DFT results

According to r2SCAN, migration of the Rh interstitial in HfC (No. 225) has a Q_Bader(Rh), lowest-energy state of -1.11 e, a μ(Rh) in the lowest-energy state of 0 μ_B, a relaxation volume in the lowest-energy state of 20.7 Å3, a d_min(Rh-C) in the lowest-energy configuration of 2.08 Å and a d_min(Rh-Hf) in the lowest-energy configuration of 2.50 Å.
According to r2SCAN, a substitutional Rh impurity at the Mo site in MoSi2 (No. 139) has a net Bader charge of rhodium of -0.77 e, a magnetic moment on the Rh atom of 0 μ_B, an Ω_rel of -1.0 Å3, a shortest Rh-Si interatomic distance of 2.63 Å and a shortest Rh-Mo interatomic distance of 3.19 Å.
According to r2SCAN, an additional rhodium atom in the amorphous Al3O3N matrix (charge +1, mean over cells' lowest sites) (remark: a learned potential made the glass) has a QB(Rh) of 0.05 e and a M_tot of 0.0 μ_B.
At the r2SCAN level, a substitutional Rh impurity at the Ti site in RuTi (No. 221) shows a net Bader charge of rhodium of -0.56 e, a magnetic moment on the Rh atom of 0.97 μ_B, an Ω_rel of -0.4 Å3, a shortest Rh-Ru interatomic distance of 2.72 Å and a shortest Rh-Ti interatomic distance of 2.97 Å.